hexagonal GeO2, substitutional aluminum impurity at the germanium site paired with a substitutional aluminum impurity at the germanium site by DFT (r2SCAN) (remark: the host may rearrange around Al_Ge–Al_Ge(+1); a lower state of Al_Ge–Al_Ge(+1) may be missing; the host may rearrange around Al_Ge–Al_Ge(0)) → metastable (+1/0) charge transition level above the VBM 0.38 eV
MgO (Fm-3m), Ga on Mg's site next to Na on Mg's site by hybrid DFT (HSE06) → metastable (0/-1) charge transition level above the VBM 6.26 eV, metastable (0/-1) charge transition level below the CBM 0.28 eV, metastable (-1/-2) charge transition level above the VBM 5.84 eV, metastable (-1/-2) charge transition level below the CBM 0.70 eV
cubic Y2O3 (No. 206), substitutional nitrogen impurity at the oxygen site paired with a substitutional fluorine impurity at the oxygen site by hybrid DFT (HSE06) → metastable (0/-1) charge transition level above the VBM 5.41 eV, metastable (0/-1) charge transition level below the CBM 0.25 eV, metastable (-1/-2) charge transition level above the VBM 5.30 eV, metastable (-1/-2) charge transition level below the CBM 0.36 eV
beta-Ga2O3, oxygen vacancy paired with a substitutional calcium impurity at the gallium site by hybrid DFT (HSE06) → metastable (+1/0) charge transition level above the VBM 3.49 eV, metastable (+1/0) charge transition level below the CBM 0.70 eV, metastable (0/-1) charge transition level above the VBM 2.55 eV, metastable (0/-1) charge transition level below the CBM 1.63 eV